DFT results

indium gallium oxide (amorphous, 1 In per 1 Ga), O atom (bonded to 3 In and 1 Ga at 1.94 to 2.34 Å), defect-free, melt-quenched sample 6 by r2SCAN (remark: such values missed their lab check; a learned potential made the glass) => oxygen-17 quadrupolar coupling C_Q -1.71 MHz, asymmetry ηQ of the quadrupole coupling tensor 0.42